First-principles data

ωB97M-V//ωB97X-D3(BJ) run on gaseous MoCl3I (remark: the singlet is spin-contaminated, so the true gap may be twice this) finished: energy of the singlet relative to the triplet = 33.8 kJ/mol
r2SCAN run on Ni diffusion along the Σ9 (114)[1-10] symmetric tilt grain boundary in bcc W (remark: this method missed its lab check) finished: segregation energy from its most stable site in bulk W (negative if bound) = -1.69 eV
HSE06-D3(BJ)//r2SCAN+rVV10 run on amorphous Ta2O5 with 4.7 OH per nm², reaction C4H12NOSi* + H2O → C4H13NOSi + OH* at a full inhibitor layer of bis(dimethylamino)dimethylsilane (bound by SiMe2(NMe2)2 + H* → SiC4H12N* + C2H7N; 3.1 per nm²), 1.27 nm² cell (remark: r2SCAN+rVV10 missed its lab check on layers' densities and losses; one patch of a glass that a learned potential made; the slab has a lower form) finished: reaction energy (from the separated reactants to the adsorbed products) = 0.61 eV, reaction energy (from the separated reactants to the separated products) = 1.37 eV, desorption energy of the gaseous product = 0.76 eV
HSE06 run on LiNbO3-type TaLiO3, substitutional sulfur on the oxygen site, chemical potentials referenced to the elemental phases (remark: not checked against measurements) finished: formation energy with Fermi level in mid gap = 4.51 eV, most stable charge with Fermi level in mid gap = 0.00 e, formation energy with Fermi level at valence band top (charge +4) = -5.58 eV, formation energy with Fermi level at valence band top (charge +2) = -0.89 eV, formation energy with Fermi level at valence band top (charge 0) = 4.51 eV
r2SCAN+rVV10 run on (Na, Sc) co-doped layered hexagonal ZnO with 4.17% Na and 4.17% Sc on the cation sites, layers held flat, fully relaxed Zn44Na2Sc2O48 supercell, one special quasi-random structure finished: volume per cation site = 22.71 Å³, c/a ratio = 1.293
r2SCAN run on a-InGaZnO4 obtained at a quenching rate of 270 K ps⁻¹, O atom (bonded to 1 In, 1 Ga and 1 Zn; 3.46 Å from the defect) at interstitial H (charge -1; as a hydroxyl; nearest metals Zn at 2.5 Å, Ga at 2.6 Å, Zn at 2.6 Å, Ga at 2.8 Å and In at 2.8 Å) (remark: such values missed their lab check; a learned potential made the glass; it may ionize in a larger cell; metals trap two of the electrons, and in HSE06 such forms are almost never as stable as charge +1) finished: quadrupole coupling C_Q of ¹⁷O = 5.18 MHz, field-gradient asymmetry η = 0.41
B3LYP-D4/C-PCM run on aqueous cleavage of the Si-H bond of Si(OSiH3)2(SiH3)-H (a cluster model of silicon's native oxide) by water, 3 additional explicit water molecules, pure water, associative mechanism (remark: this method missed its lab check) finished: Gibbs energy rise at 25 °C (between the two points that set ωB97M-V's barrier) = 108.8 kJ/mol
HSE06 run on rutile SnO2 (P42/mnm, #136), vacancy-vacancy pair (v(O)–v(Sn)), q = -1, S = 1/2, approximately C1 symmetry finished: net spin on all the O atoms = 1.01 electrons, net spin on all the Sn atoms = -0.01 electrons
r2SCAN+rVV10 run on Mg and Zr co-doped wurtzite GaN (16.7% and 16.7% of cation sites, respectively), fully relaxed Ga32Mg8Zr8N48 supercell, one special quasi-random structure (remark: this method missed its lab check) finished: optical permittivity perpendicular to c = 5.75, optical permittivity along c = 5.91
DD-PBE0 on HSE06 geometries run on zinc-blende SiGe (F-43m), vacancy of Si next to interstitial H, an ordered alloy, charge 0, spin 1/2, about Cs symmetry, nucleus: Si with 4 Ge at 2.39 to 2.42 Å, 5.96 Å from the atom with the most spin, mean of 2 alike (remark: the isotropic part lacks core polarization) finished: isotropic ²⁹Si hyperfine coupling a = -14.7 MHz, axial ²⁹Si hyperfine coupling b (A∥ = a + 2b) = -3.83 MHz
PBEsol run on perovskite SrTiO3 with 1 Hf for Ti in 4 formula units, (001) film at -1% biaxial strain, space group P1, pseudocubic axes a ≤ b (remark: not checked against measurements; functionals give different space groups; for one orientation of the dopants) finished: lattice constant a = 3.902 Å, lattice constant b = 3.902 Å, lattice constant c = 4.000 Å, volume per formula unit = 60.91 Å³, mean bond angle at the anions that join octahedra = 168.1 degrees
ωB97M(2)//PBE0-D3(BJ) run on gas-phase reaction [AlMe2(NEt2)]2 → 2 AlMe2(NEt2) (remark: not checked against measurements) finished: dissociation enthalpy at 298 K = 229.2 kJ/mol